Crystal  Space group  Method  Result
K2RaTa2O7  #139  r²SCAN  Vzz(K) -0.36 ×10²¹ V/m²; K quadrupolar asymmetry parameter ηQ 0.00; abs(CQ) for K 0.532 MHz; highest zero-field quadrupole resonance frequency of the K nuclei 0.266 MHz; Vzz(Ra) 7.86 ×10²¹ V/m²; Ra quadrupolar asymmetry parameter ηQ 0.00
La3WO6Cl3  #176  r²SCAN  energy above hull (E_hull) 0.0 meV per atom; atomization energy per atom 6.35 eV/atom; theoretical density 6.33 g/cm^3; formation enthalpy with spin-orbit coupling -3.213 eV/atom
Fe3Rh4Cu  #166  r²SCAN  theoretical band gap 0.00 eV
SrLa2As2  #127  r²SCAN+rVV10  volume per atom 28.9 Å3/atom
LaPtSi2  #63  r²SCAN  minimum platinum–silicon bond distance d_min 2.44 Å; minimum lanthanum–silicon bond distance d_min 3.23 Å
Rb3AuSi4  Pmmn  r²SCAN  c-axis hole effective mass 0.19 m_e; hole eff. mass (a direction) 3.1 m_e; hole effective mass along b 45 m_e
Ba3YMg4  #123  r²SCAN  volume-normalized absorption cross section of a small nanosphere in water (400–700 nm) 27 μm²/μm³; volume-normalized absorption cross section of a small nanosphere in water (700–1350 nm) 9.6 μm²/μm³
BaPb2Br6  #162  r²SCAN+rVV10 shifted to the HSE06 gap  refractive index perpendicular to the c axis at 589 nm 2.08; refractive index n in the crystallographic c direction at λ = 589 nm 2.05